Crystal & Space group & Case & Method & Remark & Result \\
\hline
magnesium scandium oxide Mg$_{2}$Sc$_{2}$O$_{5}$ & P6$_{3}$/mmc, hexagonal & -4.5% uniaxial strain along [1-100], other dimensions held & DFT (PBEsol) & - & calculated direct band gap 3.453 eV \\
InAsS$_{3}$Se & P1, triclinic & - & DFT (r2SCAN) & - & calculated direct band gap 2.289 eV \\
Zn$_{6}$STe$_{5}$ & P3m1, trigonal & +3% biaxial strain in the (10-10) plane & hybrid DFT (HSE06) & - & calculated direct band gap 1.185 eV; energy relative to the unstrained structure 14.01 meV atom⁻¹; mean in-plane normal stress in the tension-positive convention 2.668 GPa \\
HfSn$_{2}$S$_{4}$Se$_{2}$ & P$\bar{3}$m1, trigonal & - & HSEsol & - & calculated direct band gap 1.941 eV; median photon energy hν for optical transitions 5.712 eV \\
magnesium mercury sulfide MgHg$_{4}$S$_{5}$ & P3m1, trigonal & - & optB88-vdW & doubtful: the gap is so narrow that the bands may be crossed or inverted & calculated direct band gap 0.022 eV \\
bismuth yttrium indium oxide Bi$_{2}$YInO$_{6}$ & Pc, monoclinic & -1.2% biaxial strain in the (001) plane & hybrid DFT (HSE06) & - & calculated direct band gap 4.341 eV \\
C$_{8}$H$_{7}$BrO$_{2}$ & P$\bar{1}$, triclinic & at 8 GPa & r2SCAN+D4 & - & calculated direct band gap 2.135 eV \\
SnGe$_{5}$Te$_{6}$ & P2/m, monoclinic & - & WC & doubtful: the gap is so narrow that the bands may be crossed or inverted & calculated direct band gap 0.038 eV \\
lead cadmium sulfide PbCd$_{3}$S$_{4}$ & Pm, monoclinic & +0.75% biaxial strain in the (001) plane & LAK & - & calculated direct band gap 2.243 eV \\
cesium potassium rubidium telluride Cs$_{2}$KRbTe$_{6}$ & Cm, monoclinic & - & SCAN & - & calculated direct band gap 0.959 eV \\
NaScAsH & P6$_{3}$mc, hexagonal & on the lattice of NaAlAsH & LDA (VWN) & - & calculated direct band gap 1.561 eV \\
Mg$_{2}$LaSbO$_{6}$ & R3, rhombohedral & - & hybrid DFT (HSE06) & - & calculated direct band gap 5.236 eV \\